Computed values

Ba3Sc4O9 (space group #148) by PBEsol => long-wavelength refractive index (mean over directions) 2.183, birefringence (extraordinary less ordinary index) 0.069
ScGaAlN3 (space group #156) by PBEsol => long-wavelength refractive index (mean over directions) 2.829
CaNb2O6 (space group #12) by PBEsol => long-wavelength refractive index (mean over directions) 2.072; vs observed: CaNb2O6 (fersmite, Pbcn): refractive index 2.18 (single crystal, greatest principal value)